Calculated properties

formula; symmetry; case; theory; remark; result
CaMg2S3; Immm; -; r2SCAN+D4; -; "average high-frequency dielectric constant 4.859; long-wavelength refractive index n∞ averaged over polarisation directions 2.204"
BaSe2S; No. 113; -; DFT (PBEsol); doubtful; "average high-frequency dielectric constant 7.997; long-wavelength refractive index n∞ averaged over polarisation directions 2.828"
NaLi3Br4; No. 221; -; DFT-LDA; -; "average high-frequency dielectric constant 3.474; long-wavelength refractive index n∞ averaged over polarisation directions 1.864; signed birefringence (nε − nω) 0.000"
InGaTeS5; No. 1; -; DFT (PBEsol); doubtful: it relaxed to a cell whose proportions differ from the given one's by over 8%; "average high-frequency dielectric constant 7.077; long-wavelength refractive index n∞ averaged over polarisation directions 2.660"
CsKAuSb; Ama2; -; r2SCAN meta-GGA; -; "average high-frequency dielectric constant 6.580; long-wavelength refractive index n∞ averaged over polarisation directions 2.565"
MgSnBr6; No. 148; -3% biaxial strain in the (0001) plane; EV93; -; "average high-frequency dielectric constant 4.524; long-wavelength refractive index n∞ averaged over polarisation directions 2.127"
Zn2Ge3O8; No. 12; -; r2SCAN+D3(BJ)-ATM; -; "average high-frequency dielectric constant 3.729; long-wavelength refractive index n∞ averaged over polarisation directions 1.931"
K4BeP2; No. 166; -; DFT (PBEsol); doubtful; "average high-frequency dielectric constant 4.411; long-wavelength refractive index n∞ averaged over polarisation directions 2.100"